| crystal | space group | case | method | remark | conductivity normalised by its bulk value at the same constant τ |
|---|---|---|---|---|---|
| RuAl (ruthenium aluminide) | Pm$\bar{3}$m | substrate-free layer, 0.78 nm thick, parallel to the (111) plane, 9 atomic layers, Al-terminated on both sides, ordered Cl adlayer of 6.5 atoms/nm² on the top surface, T = 300 K, transport along [1$\bar{2}$1] | PBEsol on rescaled r2SCAN geometries | not checked against measurements | 0.223 |